DD-PBE0 on HSE06 geometries gives the fluorine-manganese pair (F_N–Mn_Ga) in wurtzite gallium nitride (charge +1, spin 5/2, about Cs symmetry, nucleus: Ga with 4 N at 1.90 to 1.96 Å, 3.24 Å from the atom with the most spin) a ⁶⁹Ga quadrupolar coupling constant C_Q of -12.4 MHz and a Voronoi atomic spin population ρ of 0.010 electrons.